Computed values

* TiPd2Ag [P4/mmm]: DFT (r2SCAN) nearest neighbours (Ti–Pd) 2.70 Å, nearest neighbours (Pd–Ag) 2.78 Å
* Al<sub>2</sub>BaSn<sub>2</sub>Sr<sub>2</sub> [Immm, orthorhombic]: DFT (r2SCAN) states at the Fermi level per eV per atom of its element (Ba 5d) 0.58, states at the Fermi level per eV per atom of its element (Sr 4d) 0.28, states at the Fermi level per eV per atom of its element (Al 3p) 0.23, states at the Fermi level per eV per atom of its element (Sn 5s) 0.002, states at the Fermi level per eV per atom of its element (Sn 5p) 0.15
* N<sub>2</sub>SeTe<sub>2</sub>Y<sub>4</sub> [C2/m, monoclinic]: DFT (r2SCAN) nearest neighbours (Y–N) 2.10 Å, nearest neighbours (Y–Se) 2.87 Å, nearest neighbours (Y–Te) 3.13 Å
* Ca3Rh2Sn7 [Cmmm]: DFT (r2SCAN) wavelength (dip in reflectance) 520 nm, reflectance (dip in reflectance) 47 %